According to rMS-RPBEl, Ti₅GeSi₂ in I4/mcm has a density of states within about 0.4 eV of the Fermi energy of 1.003 states/eV per atom.
At the DFT-r2SCAN level, HgZn₅Ni₈Ge₂ in Cmmm (+0.8% biaxial strain parallel to (001)) shows a density of states within about 0.4 eV of the Fermi energy of 0.474 states/eV per atom, a strain energy per atom of 0.181 meV/atom and an average in-plane normal stress (+ tensile, − compressive) of 0.485 GPa.
According to AM05, RhMo in Pmma has a density of states within about 0.4 eV of the Fermi energy of 0.704 states/eV per atom.
At the DFT-HSE06 level, NbTiSe₄ in C2/m (remark: doubtful: the average over energy may be far from the value at the Fermi level itself, and can even change the other way) shows a density of states within about 0.4 eV of the Fermi energy of 0.292 states/eV per atom.
According to rVV10, SnVW₂S₈ in Imm2 (-0.75% biaxial strain parallel to (010)) has a density of states within about 0.4 eV of the Fermi energy of 0.266 states/eV per atom, a spin polarization near the Fermi level of 25.36 %, a maximum site-projected spin moment of 1.038 μ_B, a strain energy per atom of 1.472 meV/atom and an average in-plane normal stress (+ tensile, − compressive) of -1.599 GPa.
According to DFT (LDA), WSe₂ (tungsten(IV) selenide) in Pa3̄ (under an applied pressure of 8 GPa) has a density of states within about 0.4 eV of the Fermi energy of 1.084 states/eV per atom.
According to rev-vdW-DF2, CaLi₂AsP in Fmm2 (I4mm ordered phase) has a density of states within about 0.4 eV of the Fermi energy of 0.174 states/eV per atom.
According to DFT-r2SCAN, Co₁₀RhIr₅ in C222 has a density of states within about 0.4 eV of the Fermi energy of 1.025 states/eV per atom, a spin polarization near the Fermi level of -41.63 % and a maximum site-projected spin moment of 1.954 μ_B.